Simulation summary

We ran GGA-PBEsol on trigonal VMoC2 (P-3m1) and found that its in-plane ρ0 × λ (⊥ c) is 7.271 10⁻¹⁶ Ω m² and its c-axis resistivity–mean free path product is 7.246 10⁻¹⁶ Ω m².

When rocksalt TaC ((001) biaxial strain, ε = -0.8%) is calculated with LDA, the in-plane ρ0 × λ (⊥ c) is 6.755 10⁻¹⁶ Ω m², the c-axis resistivity–mean free path product is 6.876 10⁻¹⁶ Ω m², the elastic strain energy is 3.745 meV atom⁻¹ and the mean in-plane stress σ∥ (positive = tensile) is -7.087 GPa.

When tetragonal Ru2GeHf (P4/mmm) is calculated with GGA-PBEsol, the in-plane ρ0 × λ (⊥ c) is 20.80 10⁻¹⁶ Ω m², the c-axis resistivity–mean free path product is 63.56 10⁻¹⁶ Ω m², the Poisson's ratio (Hill) is 0.346, the longitudinal wave velocity of the polycrystalline aggregate is 5.110 km/s, the vt (polycrystal) is 2.477 km/s and the Debye temperature from elastic constants is 336.0 K.

When rock-salt TiC (Fm-3m) (+1.2% biaxial strain in the (001) plane) is calculated with rev-vdW-DF2, the in-plane ρ0 × λ (⊥ c) is 24.52 10⁻¹⁶ Ω m², the c-axis resistivity–mean free path product is 25.59 10⁻¹⁶ Ω m², the elastic strain energy is 5.054 meV atom⁻¹ and the mean in-plane stress σ∥ (positive = tensile) is 6.670 GPa.

When L10 PtZn (P4/mmm) is calculated with LDA, the in-plane ρ0 × λ (⊥ c) is 12.49 10⁻¹⁶ Ω m² and the c-axis resistivity–mean free path product is 7.592 10⁻¹⁶ Ω m².